Q: What does r²SCAN give for ordered NbSe0.5S0.5 (No. 187)?
A: The average volume per atom is 16.7 Å³/atom.

Q: What does phonons alone in r2SCAN, at 300 K give for Sc3Hf4N8 (C2/m)?
A: The electron λ_mfp (300 K, r2SCAN) is 13.1 nm.

Q: What does r2SCAN+rVV10 give for BeI2(010) surface (No. 72)?
A: The γ_surf is 0.10 J m-2.

Q: What does r2SCAN+rVV10 give for Ge2OsTe2 (No. 14) (temperature: 300)?
A: The κL along the highest-κ direction at 300 K (r2SCAN, BTE) is 10.95 W m-1 K-1, the isotopically pure average lattice thermal conductivity at 300 K (r2SCAN, BTE) is 10.86 W m-1 K-1, the four-phonon scattering rate of heat-carrying phonons normalized to their total rate at 300 K (Boltzmann equation, r2SCAN functional) is 3.0 %, the phonon mean free path at 50% cumulative lattice thermal conductivity at 300 K (BTE, r2SCAN) is 77.1 nm, the lattice thermal conductivity along the a axis at 300 K from the Boltzmann transport equation with r2SCAN is 10.05 W m-1 K-1 and the component of the lattice thermal conductivity tensor along b at 300 K (DFT-r2SCAN, BTE) is 10.72 W m-1 K-1.